DFT results

Within rVV10, C16H28CuN2O2 in C2/c (-0.75% biaxial strain in the (100) plane) is found to have a maximum site-projected spin moment of 0.539 μB, an E(ε) − E(0) of -0.105 meV per atom and a mean in-plane normal stress in the tension-positive convention of -0.115 GPa.